DFT results

Q: What does HISS give for an O vacancy with added N near the interface of amorphous HfO2 on amorphous InGaZn4O7 (1.8 Å into the amorphous InGaZn4O7 from interface 1) (remark: one site in one model; a lower structure may be missing; includes a wider rearrangement of the stack; not checked against measurements)?
A: The passivation reaction energy referenced to N2 molecules, with the Fermi level at mid-gap of amorphous InGaZn4O7 (negative = exothermic) is 1.31 eV and the passivation energy relative to NH3 less 3/2 H2, EF at midgap of amorphous InGaZn4O7 (negative if exothermic) is 2.54 eV.

Q: What does CCSD(T)//PBE0-D3(BJ) give for the gas-phase reaction InMe2(NEt2) → InHMe2 + EtN=CHMe (remark: not checked against measurements)?
A: The reaction enthalpy ΔHr at T = 298 K is 95.3 kJ mol⁻¹.

Task: estimate the optB88-vdW//rev-vdW-DF2 result for SiF2_ads → SiF_ads + F_ads on silicon-terminated NiSi2(111) (remark: not checked against measurements).
Answer: ΔrE for separately adsorbed species 0.00 eV

Task: estimate the CCSD(T) with measured sublimation enthalpies result for the reaction RuCp2(g) + 2 HCHO(g) → Ru(s) + 5 C2H2(g) + 2 CO(g) + 2 H2(g).
Answer: enthalpy of reaction at 298 K 9.56 eV

Q: What does ωB97X-D3(BJ) give for the activated complex through which SiH2Cl2 oxidatively adds to Ru(CO)4 in the gas phase to yield Ru(SiH2Cl)Cl(CO)4 (singlet path)?
A: The length of the breaking Si–Cl bond is 2.23 Å, the Mayer bond order (MBO) of the Si–Cl bond being broken is 0.74, the Ru···Si separation in the nascent bond is 2.63 Å, the Mayer's bond order for the nascent ruthenium-silicon bond is 0.48, the Ru···Cl separation in the nascent bond is 2.46 Å and the Mayer's bond order for the nascent ruthenium-chlorine bond is 0.57.

Task: estimate the ωB97M-V//ωB97X-D3(BJ) result for the gas-phase dissociative electron attachment e⁻ + SeCl(SMe) → Se(SMe) + Cl⁻ (remark: not checked against measurements).
Answer: 0 K thermochemical limit for the reaction -1.21 eV

Q: What does r²SCAN give for a Zn atom (bonded to 4 O; 3.35 Å from the defect) at interstitial H (charge -1; as H on metal; nearest metals Ga at 1.6 Å, Ga at 2.0 Å, Ga at 2.8 Å, Zn at 3.3 Å and In at 3.4 Å) in amorphous InGaZnO4 of low density (4.75 g/cm³) (remark: not checked against measurements; a learned potential made the glass; usually not the lowest form at this charge; without the cell's charged background, about 0.2 eV higher per unit of positive charge; with the core hole its sign may differ)?
A: The initial-state Zn 1s binding energy relative to the average for zinc in the defect-free film is -0.34 eV and the ΔEB(Zn 1s, initial state) with respect to the same site in the defect-free cell is -0.27 eV.

Task: estimate the r2SCAN+rVV10 result for a full inhibitor layer of tris(dimethylamino)(methyl)silane (bound by SiMe(NMe2)3 + H* → SiC5H15N2* + C2H7N) on amorphous Al2O3 with 7.2 OH per nm² (1.11 nm² cell, 1.8 molecules per nm²) (remark: one patch of a glass that a learned potential made; the full layer is bonded otherwise than a lone molecule; the slab has a lower form).
Answer: highest occupied level of the slab relative to vacuum -4.72 eV and slab CBM vs. vacuum -1.75 eV

Q: What does scalar-relativistic r2SCAN give for the B + Na system (two neutral atoms in free space) (lowest electronic state found, relative to the separate atoms) (remark: not checked against measurements)?
A: The E_int at R = 0.25 Å is 885.0 eV, the E_int at R = 0.3 Å is 627.1 eV, the E_int at R = 0.35 Å is 454.8 eV, the E_int at R = 0.4 Å is 331.6 eV, the E_int at R = 0.45 Å is 243.1 eV and the E_int at R = 0.5 Å is 179.6 eV.

Q: What does PBE0-D3(BJ) on r2SCAN+rVV10 geometries give for the reaction P=O + H2O → P(OH)-OH of one molecule with one P=O bond in phosphosilicate glass (P/Si molar ratio 0.125, simulated as Si32P4O74) (at one 1.45 Å bond picked as typical, with the attacked P bonded to O at 1.45, O at 1.57, O at 1.57 and O at 1.58 Å, and the double bond's O to 1 P) (remark: the same calculation in r2SCAN+rVV10 missed its lab check on reaction energies; the glass is a bond-switching model)?
A: The energy of the product minus that of the free molecule plus the empty glass is 0.40 eV.

Q: What does ωB97M-V//ωB97X-D3(BJ) give for the gas-phase electron-impact dissociative ionization SBr + e⁻ → S⁺ + Br + 2e⁻ (remark: not checked against measurements)?
A: The 0 K thermochemical limit for the reaction is 12.88 eV.

Task: estimate the scalar-relativistic LDA result for the C + Pd system (two neutral atoms in free space) (lowest electronic state found, relative to the separate atoms) (remark: not checked against measurements).
Answer: E_int at R = 0.45 Å 766.2 eV, E_int at R = 0.5 Å 570.9 eV, E_int at R = 0.6 Å 322.5 eV, E_int at R = 0.7 Å 176.9 eV, E_int at R = 0.8 Å 96.29 eV and E_int at R = 0.9 Å 52.03 eV